Relaxed structures from a DFT study of the aqueous cleavage of the Si-C bond of Si(OH)F2-CH2SiH3 (a cluster model of SiC or SiCO) by F⁻ with NH4⁺; 3 further explicit waters, its parts already together

They can include metastable forms and fragments. Learned potentials proposed many of the starting structures.

The reactants' complex (1 C, 3 F, 16 H, 1 N, 4 O and 2 Si atoms, singlet), relaxed in B3LYP-D4 in a continuum of water:
27
pbc="F F F"
O 0.093 -1.334 1.113
Si -1.121 -0.85 0.194
F -0.626 -0.639 -1.331
F -1.58 0.653 0.605
C -2.575 -1.955 0.263
Si -3.285 -2.325 1.965
F 2.351 -0.364 1.03
N 1.098 1.52 -2.493
O 2.931 -0.34 -1.503
O 2.132 2.17 1.567
O 0.186 2.865 -0.211
H 1.04 -0.922 1.086
H -3.375 -1.51 -0.356
H -2.3 -2.916 -0.207
H -3.63 -1.065 2.672
H -2.302 -3.074 2.787
H -4.516 -3.145 1.83
H 1.552 2.164 -3.148
H 1.788 0.796 -2.166
H 2.266 1.2 1.376
H 0.316 1.056 -2.966
H 2.732 -0.391 -0.527
H 2.785 -1.237 -1.839
H 2.987 2.588 1.384
H 0.735 2.053 -1.662
H 0.898 2.656 0.448
H -0.578 2.347 0.09

The products' complex (1 C, 3 F, 16 H, 1 N, 4 O and 2 Si atoms, singlet), relaxed in B3LYP-D4 in a continuum of water:
27
pbc="F F F"
O 0.427 2.071 -0.929
Si -0.484 2.325 0.453
F -1.828 2.822 -0.483
F -0.443 3.809 1.154
C -0.47 -1.702 -1.059
Si -1.835 -0.902 -2.051
F 0.84 1.846 1.388
N 0.012 -0.94 2.428
O 2.548 -1.055 1.242
O 2.575 0.399 -1.076
O -1.394 1.127 1.191
H -0.043 2.235 -1.76
H -0.883 -2.422 -0.334
H 0.099 -0.94 -0.508
H -1.293 0.129 -2.976
H -2.83 -0.241 -1.165
H -2.561 -1.91 -2.871
H -0.556 -0.188 1.972
H -0.47 -1.84 2.336
H 0.956 -1 1.971
H 0.126 -0.726 3.424
H 2.811 -1.959 1.015
H 2.562 -0.558 0.383
H 2.415 -0.176 -1.839
H 1.79 1.001 -1.044
H 0.228 -2.238 -1.722
H -2.299 1.033 0.859

An intermediate (1 C, 3 F, 16 H, 1 N, 4 O and 2 Si atoms, singlet), relaxed in B3LYP-D4 in a continuum of water:
27
pbc="F F F"
O 1.008 0.746 0.348
Si -0.288 1.239 1.331
F 0.632 2.606 1.834
F -1.072 -0.243 0.865
C -1.697 2.283 0.691
Si -1.517 2.791 -1.1
F -0.301 0.7 2.888
N 0.521 -0.799 -1.959
O -0.218 -3.397 -1.191
O -0.053 -2.718 1.445
O 2.447 -1.533 1.157
H 1.714 1.408 0.284
H -2.65 1.738 0.779
H -1.775 3.211 1.281
H -1.499 1.604 -1.998
H -0.255 3.544 -1.324
H -2.646 3.661 -1.53
H -0.261 -0.363 -2.46
H 1.344 -0.802 -2.57
H 0.268 -1.786 -1.704
H 0.725 -0.241 -1.099
H -0.528 -1.869 1.325
H 0.445 -4.074 -1.397
H -0.159 -3.264 -0.209
H 0.889 -2.433 1.456
H 1.996 -0.701 0.891
H 2.93 -1.308 1.966
